Simulation summary

wurtzite aluminum nitride, Hf on the Al site paired with Li on the Al site, charge +1, spin 1, about Cs symmetry, nucleus: Al with 4 N at 1.87 to 1.89 Å, 1.89 Å from the atom with the most spin, mean of 2 alike, the higher in isotropic coupling's size of 2 such by r²SCAN on HSE06 geometries (remark: the isotropic part lacks core polarization) -> isotropic ²⁷Al HFCC -14.1 MHz, ²⁷Al dipolar hyperfine coupling b (A<sub>∥</sub> = a<sub>iso</sub> + 2b) 0.43 MHz
α-alumina, Ca on the Al site paired with Hf on the Al site, charge +1, spin 1/2, about C1 symmetry, nucleus: Al with 6 O at 1.79 to 2.18 Å, 2.18 Å from the atom with the most spin by DD-PBE0 on HSE06 geometries (remark: the isotropic part lacks core polarization) -> isotropic ²⁷Al HFCC -25.5 MHz, ²⁷Al dipolar hyperfine coupling b (A<sub>∥</sub> = a<sub>iso</sub> + 2b) 0.57 MHz